Formula	Space group	Case	Functional	Remark	Computed band gap [eV]	experiment
Zr2Ta3NbN2	P4mm	+1.6% (001) biaxial strain	sX-LDA	-	0.00	-
CdZrF6	P-31c	-0.5% (0001) biaxial strain	CAM-B3LYP	-	11.32	-
Rb2TaNbO6	Imm2	-	HSE06	-	3.85	-
FeSbSe	P2_1/c	ε_biax = +2.4% in the (001) plane, all other strains zero	HSE06	-	1.18	-
BaSr3Zr4O12	P-42m	+0.5% (001) biaxial strain	HSE06	-	5.05	-
BaZn2O3	Immm	lattice parameters set to SrZn2O3 values	HSE06	-	3.38	-
WNi2	C2/m	-	SCAN+rVV10	-	0.00	-
NbW4Si3C8	P3m1	-	PBEsol+DMFT	-	0.00	-
C12H10CuN12	P-1	+1.5% (001) biaxial strain	AK13	-	1.61	-
Fe3Au2	P4/mmm	-	r2SCAN	-	0.00	-
Mg2HgS2Te	I-4m2	-	HSE06	-	1.88	-
Sc3GaAl2N6	Cm	+1.6% uniaxial strain along [001]	HSE06	-	3.53	-
Sr2ZrO2Se2	I4/mmm	-	LDA	-	1.52	-
BaRu2BiP	I4mm	-	r2SCAN	-	0.00	-
Ni3Se	Cmcm	-	HSE06	-	0.00	-
Sr8SnPbO12	R-3	+2% [11-20] uniaxial strain	DD-r2SCANH	-	4.63	-
In3Al2AsSb4	C2	-	r2SCAN	-	0.73	-
F	Cmce	under 8 GPa	HSE06+D3	-	6.14	-
CuOF	C2/m	-	HSE06	-	0.00	-
crystalline borazine (BNH2)	-	under 0.5 GPa	r2SCAN+D4	-	5.34	-
Al4SnSiTe2	I-4	+1% (001) biaxial strain	HSE06	-	1.56	-
Zr2N2Te	Immm	+1% (001) biaxial strain	mBJ	-	0.58	-
Zr2Sn3Se10	C2/m	-0.8% [010] uniaxial strain	rSCAN	-	0.58	-
CO2	P4_2/mnm	under 1 GPa	DD-r2SCANH	-	11.76	-
SiSe2	P-3m1	-	HSE06+D3	-	1.13	SiSe2 (phase not stated): band gap = 2.4 eV
ZrTi2Se6	P-31m	-	HSE06+D3(BJ)	doubtful	0.37	-
Ru4Co2PtNi	Amm2	-	PBEsol	-	0.00	-
hexagonal delafossite YCuO2	-	ε_biax = -4.5% in the (0001) plane, all other strains zero	r2SCANh	-	3.76	unstrained YCuO2 (phase not stated): optical gap = 3.5 eV
ScNi5	P6/mmm	[1-100]–[11-20] shear strain: +4.5%	PBEsol	-	0.00	-
Y2SiCrO8	I-4	under 6 GPa	revPBE0	-	2.80	-
Na2AlNiO4	P2/m	under 4 GPa	HSE06	not the ground state	1.43	-
Cd5SSeTe3	Cm	ε_biax = +4.5% in the (001) plane, all other strains zero	r2SCAN	-	0.69	-